Computed values

| crystal | space group | functional | energy of formation [eV/atom] |
|---|---|---|---|
| CuCl5 | No. 10 | r2SCAN+rVV10 | -0.4 |
| NaBiSe2 | No. 166 | r2SCAN+rVV10 | -0.9 |
| ZrFe4Sb | No. 216 | r2SCAN meta-GGA | -0.1 |
| Fe2Ge | P-62m | r2SCAN meta-GGA | 0.0 |
| LaMg6Ag | No. 166 | r2SCAN meta-GGA | -0.1 |
| ScZr2GaC | No. 123 | r2SCAN meta-GGA | -0.7 |
| SrNpIrO6 | No. 163 | r2SCAN+U | -2.4 |
| Y4RhTe2Se | No. 10 | r2SCAN+rVV10 | -1.5 |
| Ag6Zn2Al3 | No. 166 | r2SCAN meta-GGA | 0.0 |
| Rh5Ga4Sn | P4/mmm | r2SCAN meta-GGA | -0.6 |
| Na2TlBiCl6 | No. 146 | r2SCAN+rVV10 | -1.6 |
| SrNi2Zn2 | No. 139 | r2SCAN meta-GGA | -0.1 |
| Zr2ZnAl3 | No. 194 | r2SCAN meta-GGA | -0.6 |
| AgUSe3 | No. 148 | r2SCAN+rVV10 | -0.9 |
| ordered Mg0.5Zn0.5Ga3 | No. 123 | r2SCAN meta-GGA | 0.0 |
| C12H9ClN4O6 | No. 4 | r2SCAN+rVV10 | -0.2 |